DFT results

| Compound | Space group | Case | Method | Remark | Formation energy E_f [eV] |
|---|---|---|---|---|---|
| H-type La₂Si₂O₇ | P1̄ | neutral vacancy on the La sublattice (site 1 of 4), 44-atom simulation cell, with respect to the elemental phases | GGA-PBEsol | - | 14.88 |
| Cs₂NiCl₅ | I4mm | neutral vacancy on the Cl sublattice (site 2 of 2), 32-atom simulation cell, with respect to the elemental phases | r2SCAN+rVV10 | - | 0.89 |
| Ga2BiSbO8 | Cmmm | neutral Bi vacancy, 48-atom cell, from the pure elements | r²SCAN | - | 11.14 |
| Ag₁₂In₃Sn | Fmmm | neutral vacancy on the Ag sublattice (next to 8 Ag and 4 In), 32-atom simulation cell, with respect to the elemental phases | HSE | doubtful: it includes the strain energy of another functional's geometry | 0.68 |
| Al₆PAs₃Sb₂ | Pm | neutral vacancy on the Sb sublattice (site 1 of 2), 24-atom simulation cell, with respect to the elemental phases | GGA-PBEsol | - | 3.12 |
| Y₄Co₄Ga | C2/m | neutral vacancy on the Co sublattice (10-fold site), 27-atom simulation cell, with respect to the elemental phases | SevenNet-l3i5 (machine-learned potential) | - | 0.71 |
| Y₅Ir₄Pd | P4/mmm | neutral vacancy on the Ir sublattice (site 1 of 2), 40-atom simulation cell, with respect to the elemental phases | r²SCAN | - | 1.40 |
| ZnCd₃Se₄ | P4̄3m | neutral antisite Cd on the Zn sublattice, 32-atom simulation cell, with respect to the elemental phases | GGA-PBEsol | - | 0.19 |
| Hf₃Se₄Te₂ | C2/m | neutral vacancy on the Hf sublattice (next to 3 Se and 3 Te), 27-atom simulation cell, with respect to the elemental phases | r2SCAN+D3(BJ) | - | 5.11 |
| HfTiGe | P31m | neutral vacancy on the Ge sublattice (next to 6 Hf and 3 Ti), 27-atom simulation cell, with respect to the elemental phases | r²SCAN | - | 4.38 |
| Na2LiIrCl6 | R3 | neutral Ir vacancy, 40-atom cell, from the pure elements | r²SCAN | - | 3.73 |
| ScCu₉Al₂ | C2/m | neutral vacancy on the Cu sublattice (6-fold site), 36-atom simulation cell, with respect to the elemental phases | r²SCAN | - | 0.40 |
| Ga₆AlAs₄Sb₃ | Cm | neutral vacancy on the Sb sublattice (site 3 of 3), 42-atom simulation cell, with respect to the elemental phases | GGA-PBEsol | doubtful | 2.44 |
| K2AlH5 | P4/mmm | neutral H vacancy (2-fold site), 32-atom cell, from the pure elements | r²SCAN | - | 1.39 |
| MgYNiCu | F4̄3m | neutral vacancy on the Ni sublattice, 32-atom simulation cell, with respect to the elemental phases | r²SCAN | - | 0.36 |
| Zr₂Ti₂VC₅ | R3̄m | neutral vacancy on the Ti sublattice, 40-atom simulation cell, with respect to the elemental phases | GGA-PBEsol | - | 8.55 |